compound; case; theory; remark; in-plane infrared intensity I_x + I_y per cell [km/mol]
a-SiO2 surface at a coverage of 4.1 OH/nm²; "band of the skeletal bend at CH bonded to two C and Hf (mixed with the skeletal bend at Hf bonded to five C, N and two O; bend of CH bonded to two C and Hf; 2 modes per cell) at the reacting site before the step O-H* + (O)2Hf(C5H5)(NMe2)* → (O)3Hf(C5H5)* + HNMe2 (earlier: HfCp(NMe2)3 binds at O-H and loses NMe2 as HNMe2, then the grafted group loses NMe2 as HNMe2 to another O-H), lateral cell size 1.5 nm²"; GGA-PBEsol; "not checked against measurements; one small patch, and a learned potential made the glass; rough, from few k-points"; 1.8